DFT results

We ran DFT (PBEsol) on the (100) Mg₂CdZnO₄ surface (#121) (7.1 Å thick layer) and found that its surface energy per unit area is 2.4 J/m2.

We ran DFT (PBEsol) on the (110) Zr₂Ru₃PdSi₃ surface (#38) (7.1 Å thick layer) and found that its surface energy per unit area is 2.3 J/m2.

When the (110) Ti₂FePt surface (#123) (8.1 Å thick layer) is calculated with HSE06 hybrid DFT (remark: doubtful: it includes the strain energy of another functional's geometry), the surface energy per unit area is 2.4 J/m2.

When the (001) surface of AuSn4Sb (C2/c) (5.9 Å film) is calculated with PET-OMAD-S (machine-learned potential), the surface energy per unit area is 0.3 J/m2.

When the (100) AgBS₂ surface (#4) (13.0 Å thick layer) is calculated with r2SCAN meta-GGA (remark: doubtful: this method may have relaxed the cell to another structure than the given one), the surface energy per unit area is 0.2 J/m2.

When the (112̄0) CaAlAsO surface (#186) (7.8 Å thick layer) is calculated with HSE06 hybrid DFT, the surface energy per unit area is 0.8 J/m2.

When the (112̄0) Pt₃NiAl₅ surface (#156) (6.2 Å thick layer) is calculated with r2SCAN meta-GGA, the surface energy per unit area is 1.5 J/m2.

When the (101̄1) ScFe₆Ge₆ surface (#191) (7.5 Å thick layer) is calculated with MACE-MPA-0 (machine-learned potential) (remark: not the ground state), the surface energy per unit area is 1.4 J/m2.

We ran r2SCAN meta-GGA on the (112̄0) Ti₂In₂N surface (#166) (9.4 Å thick layer) and found that its surface energy per unit area is 1.3 J/m2.

We ran vdW-DF-C09 on the (112̄0) Co₂Ag₂Cu surface (#160) (8.0 Å thick layer) (remark: doubtful: it includes the strain energy of another functional's geometry) and found that its surface energy per unit area is 1.7 J/m2.

When the (110) L21 TaNi₂Al surface (6.3 Å thick layer) is calculated with r2SCAN meta-GGA, the surface energy per unit area is 2.2 J/m2.

We ran WC on the (010) Pd₄Au₃Sn₂ surface (#12) (8.3 Å thick layer) (remark: doubtful: it includes the strain energy of another functional's geometry) and found that its surface energy per unit area is 1.4 J/m2.

When the (11-20) surface of In2Ga3AsSb4 (R3m) (6.6 Å film) is calculated with DFT (PBEsol), the surface energy per unit area is 0.5 J/m2.

We ran r2SCAN meta-GGA on the (110) TiAuAl surface (#107) (6.2 Å thick layer) and found that its surface energy per unit area is 1.6 J/m2.

We ran HSE03 on the (101̄0) Ba₇Sr₄Ca surface (#164) (5.8 Å thick layer) (remark: doubtful: it includes the strain energy of another functional's geometry) and found that its surface energy per unit area is 0.4 J/m2.

We ran r2SCAN meta-GGA on the (001) surface of YNi2Zn4 (P42/mnm) (10.1 Å film) and found that its surface energy per unit area is 1.5 J/m2.

When the (100) Cd₄HgSeTe₄ surface (#44) (9.1 Å thick layer) is calculated with PET-MAD-S 1.6 (machine-learned potential), the surface energy per unit area is 0.3 J/m2.

We ran r2SCAN+SOC on the (100) W₃Si₄ surface (#139) (6.3 Å thick layer) and found that its surface energy per unit area is 3.0 J/m2.

When the (111) Ra₂Sn surface (#225) (19.6 Å thick layer) is calculated with HSE06 hybrid DFT, the surface energy per unit area is 0.3 J/m2.

When the (100) TiMoAl₂ surface (#44) (12.2 Å thick layer) is calculated with vdW-DF3-opt2 (remark: doubtful: it includes the strain energy of another functional's geometry), the surface energy per unit area is 2.2 J/m2.

When the (110) Ba₂SrMg surface (#99) (9.0 Å thick layer) is calculated with BEEF-vdW (remark: doubtful: it includes the strain energy of another functional's geometry), the surface energy per unit area is 0.4 J/m2.

When the (110) Ca₂PdIn surface (#123) (5.0 Å thick layer) is calculated with DFT (PBEsol), the surface energy per unit area is 0.7 J/m2.

We ran DFT (PBEsol) on the (111) surface of Pd2P (Fm-3m) (9.8 Å film) and found that its surface energy per unit area is 0.9 J/m2.

We ran r2SCAN meta-GGA on the (100) WGe₂ surface (#62) (6.4 Å thick layer) and found that its surface energy per unit area is 1.9 J/m2.